Simulation summary

Zn2NF (Pna21) by r2SCAN → shear modulus G 17.9 GPa, modulus of elasticity 47.0 GPa, Poisson ratio 0.32, density ρ 4.20 g/cm³, B 38.6 GPa, elastic anisotropy index Aᵁ 1.5
Sr4Mg3Pd2 (C2/m) by r2SCAN → shear modulus G 12.1 GPa, modulus of elasticity 31.3 GPa, Poisson ratio 0.29, density ρ 3.72 g/cm³, B 24.3 GPa, elastic anisotropy index Aᵁ 1.1
Ca2MnCu3As4 (P-4m2) by r2SCAN → shear modulus G 35.1 GPa, modulus of elasticity 91.9 GPa, Poisson ratio 0.31, density ρ 5.72 g/cm³, B 81.1 GPa, elastic anisotropy index Aᵁ 0.25
Mg3In8 (C2/m, #12) by r2SCAN → shear modulus G 9.4 GPa, modulus of elasticity 26.5 GPa, Poisson ratio 0.40, density ρ 6.17 g/cm³, B 44.8 GPa, elastic anisotropy index Aᵁ 0.17
Sc6PdIn2 (P-62m, #189) by r2SCAN → shear modulus G 37.2 GPa, modulus of elasticity 95.4 GPa, Poisson ratio 0.28, density ρ 4.91 g/cm³, B 72.9 GPa, elastic anisotropy index Aᵁ 0.22
KAl(BH4)4 (Fddd, #70) by r2SCAN → shear modulus G 4.5 GPa, modulus of elasticity 11.6 GPa, Poisson ratio 0.31, density ρ 0.96 g/cm³, B 9.9 GPa, elastic anisotropy index Aᵁ 3.6
Mg2Pd3Sn (P-3m1, #164) by r2SCAN → shear modulus G 39.5 GPa, modulus of elasticity 107 GPa, Poisson ratio 0.35, density ρ 8.22 g/cm³, B 119 GPa, elastic anisotropy index Aᵁ 2.4
SrAlSn (P63/mmc) by r2SCAN → shear modulus G 30.9 GPa, modulus of elasticity 74.4 GPa, Poisson ratio 0.21, density ρ 4.48 g/cm³, B 39.1 GPa, elastic anisotropy index Aᵁ 0.67
TiCu4Au (F-43m) by r2SCAN → shear modulus G 74.3 GPa, modulus of elasticity 194 GPa, Poisson ratio 0.31, density ρ 10.6 g/cm³, B 169 GPa, elastic anisotropy index Aᵁ 0.05
La4Ag2O (I4/mmm) by r2SCAN → shear modulus G 19.2 GPa, modulus of elasticity 52.1 GPa, Poisson ratio 0.36, density ρ 6.78 g/cm³, B 61.7 GPa, elastic anisotropy index Aᵁ 0.55
CsTmP4O12·6H2O (C2/c, #15) by r2SCAN → shear modulus G 16.8 GPa, modulus of elasticity 42.7 GPa, Poisson ratio 0.27, density ρ 3.05 g/cm³, B 29.1 GPa, elastic anisotropy index Aᵁ 1.2
YMoO4 (C2/c) by r²SCAN+U → shear modulus G 75.3 GPa, modulus of elasticity 196 GPa, Poisson ratio 0.30, density ρ 5.65 g/cm³, B 160 GPa, elastic anisotropy index Aᵁ 0.16
VRu2Ir (Ama2, #40) by r2SCAN → shear modulus G 157 GPa, modulus of elasticity 403 GPa, Poisson ratio 0.28, density ρ 13.6 g/cm³, B 307 GPa, elastic anisotropy index Aᵁ 0.07
Hf6MnAl2 (P-62m, #189) by r2SCAN → shear modulus G 58.8 GPa, modulus of elasticity 149 GPa, Poisson ratio 0.26, density ρ 11 g/cm³, B 105 GPa, elastic anisotropy index Aᵁ 0.53
Mn2TaGa (P4/mmm, #123) by r2SCAN → shear modulus G 70.5 GPa, modulus of elasticity 180 GPa, Poisson ratio 0.28, density ρ 10.4 g/cm³, B 135 GPa, elastic anisotropy index Aᵁ 1.5
BaCa2MoO6 (R-3, #148) by r2SCAN → shear modulus G 42.4 GPa, modulus of elasticity 109 GPa, Poisson ratio 0.28, density ρ 4.10 g/cm³, B 79.6 GPa, elastic anisotropy index Aᵁ 0.96